Q: What does DFT (r2SCAN) give for Ti8W17Al7 (Fm-3m)?
A: The net magnetic moment μ is 0.00 μB per atom.

Task: estimate the r2SCAN+rVV10 result for AgAl5Te2Se6 (P2, no. 3).
Answer: net magnetic moment μ 0.00 μB per atom

Q: What does r2SCAN+D4 give for LiPt4Te4 (P-3m1, no. 164)?
A: The net magnetic moment μ is 0.00 μB per atom.

Q: What does r2SCAN+rVV10 give for BaCu2Te2 (Pnma, no. 62)?
A: The net magnetic moment μ is 0.00 μB per atom.

Q: What does DFT (r2SCAN) give for Cu4S3 (R-3m, no. 166)?
A: The net magnetic moment μ is 0.00 μB per atom.

Task: estimate the DFT (r2SCAN) result for La3O4 (R-3m, no. 166).
Answer: net magnetic moment μ 0.00 μB per atom

Task: estimate the DFT (r2SCAN) result for In2P3N7 (P-421m, no. 113).
Answer: net magnetic moment μ 0.00 μB per atom

Task: estimate the r2SCAN+rVV10 result for FeGeSi30 (P1, no. 1).
Answer: net magnetic moment μ 0.00 μB per atom

Task: estimate the DFT (r2SCAN) result for Hf4Nb4TlSi8Sb4Te4 (Cmmm, no. 65).
Answer: net magnetic moment μ 0.00 μB per atom

Q: What does DFT (r2SCAN) give for Ni10Zn8GeAs2 (P-3m1, no. 164)?
A: The net magnetic moment μ is 0.00 μB per atom.

Q: What does DFT (r2SCAN) give for LiGdH2O (Pnma, no. 62)?
A: The net magnetic moment μ is 0.00 μB per atom.

Q: What does DFT (r2SCAN) give for CsLa3In2Se6 (P-1)?
A: The net magnetic moment μ is 0.00 μB per atom.

Q: What does DFT (r2SCAN) give for Sc2Co3Ge (P63/mmc, no. 194)?
A: The net magnetic moment μ is 0.59 μB per atom.

Task: estimate the hybrid DFT (HSE06) result for YSc7O12 (C2/c, no. 15).
Answer: net magnetic moment μ 0.00 μB per atom

Q: What does DFT (r2SCAN) give for Ba2NiGe2 (P-1, no. 2)?
A: The net magnetic moment μ is 0.00 μB per atom.

Q: What does DFT (r2SCAN) give for Zr3NiSi3 (Cmcm)?
A: The net magnetic moment μ is 0.00 μB per atom.